HSE06+rVV10 on r²SCAN+rVV10 geometries gives single Cs atom on freestanding 1H-MoSe<sub>2</sub> monolayer with an Se divacancy formed by removing the top and bottom Se atoms of one column (where it lands, in a periodic sheet of 79 atoms) a HOMO energy relative to the vacuum level on the atom's side of -4.55 eV and a lowest unoccupied eigenvalue aligned to the electrostatic vacuum potential on the atom's side of -3.39 eV.